Calculated properties

Task: estimate the DFT-r2SCAN result for Cr2Ir3V (space group Cmmm, orthorhombic).
Answer: shear modulus 151 GPa, modulus of elasticity in tension 380 GPa, Poisson's ratio σ 0.26, ρ_calc 14.9 g/cm^3, modulus of hydrostatic compression 259 GPa and universal anisotropy index (5G_V/GR + KV/KR − 6) 0.55

Q: What does DFT-r2SCAN give for In2LiRu (space group Fm-3m, cubic)?
A: The reflectance at a wavelength of 450 nm is 54 %, the reflectance at a wavelength of 550 nm is 52 %, the reflectance at a wavelength of 633 nm is 58 % and the reflectance at a wavelength of 650 nm is 59 %.